First-principles data

rh-In₂O₃, +6.75% shear strain between [1-100] and [11-20] by HSE06 → mean electron effective mass 0.20 m_e; vs measured: unstrained In2O3 (Ia-3): electron mass 0.3 m_e (crystalline)
orthorhombic Br2 Li5 N1 [Immm] by PBEsol+D3(BJ) → mean electron effective mass 0.34 m_e
C18H12N4 [P-1], at 2 GPa by PBEsol+D3(BJ) → mean electron effective mass 0.89 m_e
AgC6F5 [Cmcm], +1.12% shear strain between [001] and [100] by r²SCAN+D3(BJ) → mean electron effective mass 1.41 m_e
rhombohedral F6 Ga1 Tl1 [R3̄], +3% biaxial strain in the (0001) plane, other dimensions held by PBEsol → mean electron effective mass 0.55 m_e
cubic ordered ZrRhSb₀.₂₅As₀.₇₅ [P4̄3m], -2.25% uniaxial strain along [001] by OFR2 (remark: doubtful) → mean electron effective mass 0.35 m_e
tetragonal Cs3 Nb1 O4 [I4̄2m] by PBEsol → mean electron effective mass 0.50 m_e
monoclinic Bi2 Li1 Nb1 Se6 [C2/m] by r2SCAN → mean electron effective mass 0.38 m_e
monoclinic Ba2 Mg2 Sb3 [C2/m], +1% uniaxial strain along [001] by r2SCAN (remark: doubtful) → mean electron effective mass 0.47 m_e
SO2 [Aea2] by r²SCAN+D3(BJ) → mean electron effective mass 2.41 m_e
CI2Se4 [Pna21], at 6 GPa by r²SCAN+D3(BJ) → mean electron effective mass 0.36 m_e
tetragonal Mg1 Na2 S4 Sn1 [P4̄2m] by rSCAN → mean electron effective mass 0.33 m_e
tetragonal ordered Tl₂Cd₀.₅Hg₀.₅SiSe₄ [P4̄2m] by PBEsol → mean electron effective mass 0.40 m_e
Ag2HfSe3 [C2/m] by r2SCAN → mean electron effective mass 1.88 m_e
anticotunnite Li₂O, at 4 GPa by HSE06 (remark: doubtful: two programs disagree under PBEsol) → mean electron effective mass 0.82 m_e
trigonal Cd1 O6 Se1 Ti1 [P3̄1c], on the lattice of CdTiTeO6 by PBEsol → mean electron effective mass 0.46 m_e
trigonal Cd5 Mg1 S2 Te4 [P3m1] by HSE06 → mean electron effective mass 0.14 m_e
orthorhombic Ge1 Li2 O3 [Imm2] by SOGGA → mean electron effective mass 0.46 m_e
rhombohedral Al1 S3 Sc3 Se3 [R3] by PBEsol → mean electron effective mass 0.84 m_e
triclinic C₆H₆AlIO₂ [P1̄] by AK13 (remark: doubtful) → mean electron effective mass 6.30 m_e
tetragonal Ga2 Se4 Te1 [I4/m] by PBEsol → mean electron effective mass 0.20 m_e
monoclinic As5 Ga6 P1 [C2], +1% uniaxial strain along [100] by GLLB-SC → mean electron effective mass 0.05 m_e
rhombohedral Cd1 Cl6 Si1 [R3̄] by GLLB-SC → mean electron effective mass 0.55 m_e
Zn6SSe2Te3 [Pm], +3% biaxial strain in the (001) plane, other dimensions held by PBEsol → mean electron effective mass 0.08 m_e